Formula	Space group	Functional	Theoretical smallest direct gap [eV]
ordered Lu2Se2.5S0.5	Pm	HSE06	2.402